When BiSb3Te6 (R3m) (temperature: 600, bands: hse06, carriers: electrons, doping: 19) is calculated with phonons at Γ and the response to a field (r2SCAN+rVV10), the static dielectric constant ε$_{s}$ (AMSET input) is 129.8 and the effective PO phonon energy ħω_PO is 17 meV.
When rock-salt strontium monoselenide (No. 225) is calculated with phonons at Γ and the response to a field (r2SCAN+rVV10), the static dielectric constant ε$_{s}$ (AMSET input) is 10.2 and the effective PO phonon energy ħω_PO is 26 meV.
We ran phonons at Γ and the response to a field (r2SCAN+rVV10) on Li2CuSb (F-43m) and found that its static dielectric constant ε$_{s}$ (AMSET input) is 21.5 and its effective PO phonon energy ħω_PO is 32 meV.
We ran phonons at Γ and the response to a field (r2SCAN+rVV10) on InLiMg$_{2}$Te$_{4}$ (No. 121) and found that its static dielectric constant ε$_{s}$ (AMSET input) is 8.0 and its effective PO phonon energy ħω_PO is 28 meV.
When As$_{2}$K$_{8}$Te (No. 166) (temperature: 600, bands: hse06, carriers: electrons, doping: 19) is calculated with phonons at Γ and the response to a field (r2SCAN+rVV10), the static dielectric constant ε$_{s}$ (AMSET input) is 9.2 and the effective PO phonon energy ħω_PO is 15 meV.
When Na3TeF (Pm-3m) (temperature: 900, bands: hse06, carriers: electrons, doping: 19) is calculated with phonons at Γ and the response to a field (r2SCAN+rVV10), the static dielectric constant ε$_{s}$ (AMSET input) is 8.8 and the effective PO phonon energy ħω_PO is 30 meV.
We ran phonons at Γ and the response to a field (r2SCAN) on dicopper sulfide (Cu$_{2}$S) (No. 96) (temperature: 900, bands: hse06, carriers: electrons, doping: 19) and found that its static dielectric constant ε$_{s}$ (AMSET input) is 14.3 and its effective PO phonon energy ħω_PO is 26 meV.
When CaTe$_{4}$Y$_{2}$ (No. 10) is calculated with phonons at Γ and the response to a field (r2SCAN+rVV10), the static dielectric constant ε$_{s}$ (AMSET input) is 14.4 and the effective PO phonon energy ħω_PO is 24 meV.
We ran phonons at Γ and the response to a field (r2SCAN) on KP (P212121) and found that its static dielectric constant ε$_{s}$ (AMSET input) is 9.6 and its effective PO phonon energy ħω_PO is 18 meV.
We ran phonons at Γ and the response to a field (r2SCAN) on thorium orthogermanate (ThGeO$_{4}$) (No. 141) and found that its static dielectric constant ε$_{s}$ (AMSET input) is 13.7 and its effective PO phonon energy ħω_PO is 63 meV.
We ran phonons at Γ and the response to a field (r2SCAN) on orthorhombic magnesium tin nitride and found that its static dielectric constant ε$_{s}$ (AMSET input) is 9.6 and its effective PO phonon energy ħω_PO is 81 meV.
We ran phonons at Γ and the response to a field (r2SCAN+rVV10) on BaSe2S (P21) (temperature: 600, bands: hse06, carriers: electrons, doping: 19) and found that its static dielectric constant ε$_{s}$ (AMSET input) is 12.6 and its effective PO phonon energy ħω_PO is 19 meV.
We ran phonons at Γ and the response to a field (r2SCAN+rVV10) on AsBeNa (No. 194) and found that its static dielectric constant ε$_{s}$ (AMSET input) is 10.8 and its effective PO phonon energy ħω_PO is 29 meV.
We ran phonons at Γ and the response to a field (r2SCAN+rVV10) on AsSSi (No. 2) and found that its static dielectric constant ε$_{s}$ (AMSET input) is 8.2 and its effective PO phonon energy ħω_PO is 54 meV.
We ran phonons at Γ and the response to a field (r2SCAN) on MgZn3Te4 (I-42m) and found that its static dielectric constant ε$_{s}$ (AMSET input) is 9.7 and its effective PO phonon energy ħω_PO is 27 meV.
When Bi$_{2}$OS$_{2}$ (No. 129) (temperature: 900, bands: hse06, carriers: holes, doping: 19) is calculated with phonons at Γ and the response to a field (r2SCAN+rVV10), the static dielectric constant ε$_{s}$ (AMSET input) is 136.0 and the effective PO phonon energy ħω_PO is 31 meV.
When ordered ZnTe$_{0.5}$S$_{0.5}$ (No. 8) is calculated with phonons at Γ and the response to a field (r2SCAN+rVV10), the static dielectric constant ε$_{s}$ (AMSET input) is 9.8 and the effective PO phonon energy ħω_PO is 34 meV.
When CuGaSSe (No. 9) (temperature: 300, bands: hse06, carriers: electrons, doping: 19) is calculated with phonons at Γ and the response to a field (r2SCAN), the static dielectric constant ε$_{s}$ (AMSET input) is 10.8 and the effective PO phonon energy ħω_PO is 34 meV.
When Mg3ZnTe4 (I-42m) (temperature: 900, bands: hse06, carriers: holes, doping: 19) is calculated with phonons at Γ and the response to a field (r2SCAN), the static dielectric constant ε$_{s}$ (AMSET input) is 8.0 and the effective PO phonon energy ħω_PO is 31 meV.
When CdInPSe (No. 160) is calculated with phonons at Γ and the response to a field (r2SCAN), the static dielectric constant ε$_{s}$ (AMSET input) is 11.6 and the effective PO phonon energy ħω_PO is 30 meV.
When brownmillerite Sr2In2O5 (Ima2) is calculated with phonons at Γ and the response to a field (r2SCAN), the static dielectric constant ε$_{s}$ (AMSET input) is 13.0 and the effective PO phonon energy ħω_PO is 53 meV.
When Ga4GeSb2Te (I-42m) is calculated with phonons at Γ and the response to a field (r2SCAN+rVV10), the static dielectric constant ε$_{s}$ (AMSET input) is 16.5 and the effective PO phonon energy ħω_PO is 24 meV.
When dialuminum triselenide (Al$_{2}$Se$_{3}$) (No. 9) is calculated with phonons at Γ and the response to a field (r2SCAN), the static dielectric constant ε$_{s}$ (AMSET input) is 8.4 and the effective PO phonon energy ħω_PO is 32 meV.
When Al$_{2}$GeTe (No. 122) is calculated with phonons at Γ and the response to a field (r2SCAN), the static dielectric constant ε$_{s}$ (AMSET input) is 12.4 and the effective PO phonon energy ħω_PO is 35 meV.
We ran phonons at Γ and the response to a field (r2SCAN) on ilmenite-type sodium metabismuthate and found that its static dielectric constant ε$_{s}$ (AMSET input) is 9.6 and its effective PO phonon energy ħω_PO is 52 meV.
When As$_{4}$Rb$_{2}$Zn$_{5}$ (No. 63) is calculated with phonons at Γ and the response to a field (r2SCAN+rVV10), the static dielectric constant ε$_{s}$ (AMSET input) is 20.9 and the effective PO phonon energy ħω_PO is 23 meV.
We ran phonons at Γ and the response to a field (r2SCAN) on Ag$_{2}$GeMgS$_{4}$ (No. 82) and found that its static dielectric constant ε$_{s}$ (AMSET input) is 8.2 and its effective PO phonon energy ħω_PO is 35 meV.
When Cd$_{2}$Hg$_{2}$Te$_{5}$Zn (No. 5) (temperature: 900, bands: hse06, carriers: holes, doping: 19) is calculated with phonons at Γ and the response to a field (r2SCAN+rVV10), the static dielectric constant ε$_{s}$ (AMSET input) is 14.7 and the effective PO phonon energy ħω_PO is 14 meV.
When As$_{4}$BeCdSi$_{2}$ (No. 82) (temperature: 600, bands: hse06, carriers: holes, doping: 19) is calculated with phonons at Γ and the response to a field (r2SCAN), the static dielectric constant ε$_{s}$ (AMSET input) is 12.3 and the effective PO phonon energy ħω_PO is 39 meV.
When Al$_{2}$MgN$_{4}$Si (No. 121) is calculated with phonons at Γ and the response to a field (r2SCAN+rVV10), the static dielectric constant ε$_{s}$ (AMSET input) is 8.0 and the effective PO phonon energy ħω_PO is 110 meV.
When InNaSn$_{2}$ (No. 19) (temperature: 300, bands: hse06, carriers: electrons, doping: 19) is calculated with phonons at Γ and the response to a field (r2SCAN+rVV10), the static dielectric constant ε$_{s}$ (AMSET input) is 26.4 and the effective PO phonon energy ħω_PO is 11 meV.
When ordered In$_{0.5}$Al$_{0.5}$Sb (No. 122) is calculated with phonons at Γ and the response to a field (r2SCAN+rVV10), the static dielectric constant ε$_{s}$ (AMSET input) is 13.8 and the effective PO phonon energy ħω_PO is 24 meV.